DFT results

Task: estimate the PBEsol ΔSCF on r²SCAN+rVV10 geometries result for a surface Hf atom (bonded to 7 O; 2.0 Å below the adsorbate-free surface's top heavy atom) beside reacted HF (split into F (on Hf) and H (on O)) on hydroxyl-covered m-HfO2(-111) with terminal OH at 2.3/nm², bridging OH at 2.3/nm² and H2O at 2.3/nm² (coverage = 0.76/nm2) (remark: its lab check passed, but had no case like this; its calibration, in a metal, may not carry over; other products may be lower; less sure for a transition metal in a compound).
Answer: core-level Hf 4f7/2 binding energy (from the vacuum level of the adsorbate-free surface, calibrated to one measured line) 20.76 eV